Compound & Space group & Theory & Result \\
\hline
CuGeLu3S7 & P6_3 & HSE06 hybrid DFT & lattice constant a 9.636 Å; lattice constant c 5.910 Å; density 6.188 g/cm³; mean distance to the nearest neighbour 2.334 Å; shortest distance from S to its first shell of neighbours 2.203 Å; longest distance from S to its first shell of neighbours 2.227 Å \\
Ca2Ga2O5 & Ima2 & evGW0@r2SCAN & computed smallest direct gap 4.511 eV \\
Co2InNi & P4/mmm & HSE06 hybrid DFT & lowest optical phonon at the zone centre (negative if imaginary) 103.9 cm⁻¹ \\
SrSnTeO6 & P312 & QSGW & computed band gap 6.41 eV \\